Simulation summary

* clean Rh(111), Si atom (bonded to O and 3 C) of intact adsorbed SiMe3(OH), at a coverage of 1.01/nm²: r²SCAN+rVV10 bond length Si-O 1.70 Å, shortest bond length Si-C 1.85 Å, longest bond length Si-C 1.86 Å, height above the adsorbate-free surface's top heavy atom 3.5 Å
* cubic GaP, O–Si complex (O_P–Si_Ga), Cs geometry, charge q = 0: RPBE at r²SCAN's lattice bond length Si-O (at the defect, 64-site cell, one k-point) 1.642 Å
* Si0.5Ge0.5(100), with OH on each dimer's Si and H on its Ge, on alternate sides of the row, surface Si atom (bonded to O and 2 Ge, and to C of the adsorbate; 1.3 Å below the adsorbate-free surface's top heavy atom) beside reacted C2H4 (inserted into a surface Ge-Si bond), coverage 0.82 per nm²: r²SCAN+rVV10 (remark: one random arrangement of the alloy; other products may be lower) bond length Si-O 1.66 Å, shortest bond length Si-Ge 2.39 Å, longest bond length Si-Ge 2.40 Å, bond length Si-C (to the adsorbate) 1.89 Å